Computed values

Q: What does HSEsol give for In substituting for Ge in a sheet of SnGeSe4 (16.7% In) (remark: doubtful: the k-mesh, or the interpolation on it, may be too coarse)?
A: The ionization potential (IP) is 6.4 eV.

Task: estimate the LDA result for manganese(II) pyrovanadate (Mn₂V₂O₇) [C2/m].
Answer: bulk elastic modulus 142 GPa

Task: estimate the PBE+D3(BJ) result for Hg substituting for Lu in LuAl3O6 [R3] (1 in 4).
Answer: calculated largest E_g near the Fermi energy 3.623 eV and calculated energy of the lowest unoccupied state relative to the highest occupied state 0.000 eV

Task: estimate the PET-OMAD-S (machine-learned potential) result for a neutral Cu-site vacancy (V_Cu) in SnCuPF [P4/mmm] (32-atom cell, μ_i = μ_i(pure element)).
Answer: formation energy E_f -0.2 eV

Q: What does PBE give for hexagonal close-packed zinc metal(101̄0) (9.1 Å slab)?
A: The surface energy γ is 0.6 J/m².
Experimentally, Zn (P63/mmc) has a mean surface energy of 0.83 J/m² (solid-vapor, at the melting point).

Q: What does PBE give for a thin (110)-oriented layer of boron monophosphide (BP) (thickness ≈ 10 Å, Sb substituted for the outermost P)?
A: The mean NN distance is 1.964 angstrom, the z_max − z_min of the atomic positions is 9.226 angstrom and the nearest-neighbour separation between a substitutional atom and the host film is 2.179 angstrom.

Task: estimate the SevenNet-l3i5 (machine-learned potential) result for a (112̄0) slab of magnesium tin nitride (MgSnN₂) [R3m] (5.1 Å slab).
Answer: surface energy γ 1.3 J/m²

Task: estimate the r2SCAN result for a neutral As-on-P antisite (site 5 of 5) in B6P5As [Cm] (36-atom cell).
Answer: mean outward relaxation of the nearest neighbours around the defect 0.073 angstrom and maximum host-atom displacement 0.077 angstrom

Task: estimate the PBEsol result for monoclinic InGaO₃(001) [C2/m] (11.8 Å slab).
Answer: mean NN distance 1.896 angstrom, film thickness t from the outermost nuclear positions 10.86 angstrom and minimum nearest-neighbour distance 1.816 angstrom

Q: What does PBE+D3(BJ) give for Ruddlesden–Popper caesium tetrachlorocadmate [I4/mmm]?
A: The Voigt–Reuss–Hill shear modulus is 8.21 GPa, the polycrystalline Young's modulus (Hill) is 21.94 GPa, the C11 is 43.82 GPa, the C12 is 8.87 GPa, the C13 is 13.61 GPa and the C33 is 42.37 GPa.

Q: What does vdW-DF-cx give for Mo substituting for Nb (Mo_Nb) (site 2 of 2) in LaYNb₂O₈ [C2] (1 in every 4 substituted) (remark: doubtful: it includes the strain energy of another functional's geometry)?
A: The ΔE_sub is 3.2 eV.

Q: What does HSE06@PBE give for the (10-10) surface of 4H-SiC [P63mc] (8.0 Å film, hydrogen-capped)?
A: The calculated minimum direct band gap is 3.775 eV.
In experiments on bulk SiC (cubic, F-43m), the smallest direct gap is 6.0 eV (300 K).

Task: estimate the HSE06@PBE result for a (100) slab of disilver selenide (Ag₂Se) [Cmcm] (9.0 Å slab).
Answer: E_vac − E_CBM 4.6 eV

Q: What does HSE06@PBE give for a (110) slab of zirconium(IV) silicate (ZrSiO₄) [F4̄3m] (8.8 Å slab)?
A: The calculated minimum direct band gap is 2.877 eV.

Task: estimate the vdW-DF result for Bi substituting for Te (Bi_Te) in MoSeTe [P6₃mc] (1 in every 8 substituted).
Answer: calculated largest E_g near the Fermi energy 0.607 eV and calculated energy of the lowest unoccupied state relative to the highest occupied state 0.000 eV

Q: What does PBE give for a neutral O vacancy in KPd2O3 [R-3m] (24-atom cell, from the pure elements) (remark: doubtful: it includes the strain energy of another functional's geometry)?
A: The formation energy E_f is 2.0 eV.

Q: What does r2SCAN give for chalcopyrite copper indium disulfide(110) (3.9 Å slab)?
A: The E_vac − E_CBM is 3.8 eV.
In the lab, CuInS2 (chalcopyrite, I-42d) shows an electron affinity of 4.04 eV.

Q: What does LDA give for a neutral Y-site vacancy (V_Y) in YIr₂Si₂ [I4/mmm] (cell size N_atoms = 25)?
A: The electronic density of states near the Fermi level (within about 0.4 eV) is 0.339 states/eV per atom.

Q: What does PBEsol give for Y₂Fe₃CoB₄ [C222]?
A: The volume per atom is 12 Å^3/atom.

Q: What does PBEsol give for BaZrGe₂(100) [Pmn2₁] (5.8 Å slab)?
A: The E_vac − E_F is 2.6 eV.

Q: What does LDA give for SnGeSSe(112̄0) [R3m] (4.0 Å slab) (remark: doubtful: it includes the strain energy of another functional's geometry)?
A: The surface energy γ is 0.3 J/m².

Task: estimate the PBE result for the (100) surface of TiSe [Pnma] (12.8 Å film) (remark: doubtful: it includes the strain energy of another functional's geometry).
Answer: surface energy γ 1.5 J/m²

Task: estimate the LDA result for ordered MoS₀.₂₅Se₁.₇₅ [P3m1].
Answer: calculated largest E_g near the Fermi energy 0.525 eV and calculated energy of the lowest unoccupied state relative to the highest occupied state 0.525 eV

Q: What does PBEsol give for Zr₂HfGeO₈ [I4̄]?
A: The static dielectric constant κ is 24.